DFT results

Si2WZr2 [P4/mbm], +2.4% equibiaxial strain in (001)
functional: DFT-LDA
reflectance at 589 nm: 50.82 %
extinction coefficient at 589 nm: 2.824
refractive index at 193 nm: 2.090
extinction coefficient at 193 nm: 2.683

NiYZn4 [F-43m]
functional: DFT (PBEsol)
reflectance at 589 nm: 62.12 %
refractive index at 589 nm: 3.222
extinction coefficient at 589 nm: 4.025
refractive index at 193 nm: 1.177
extinction coefficient at 193 nm: 1.771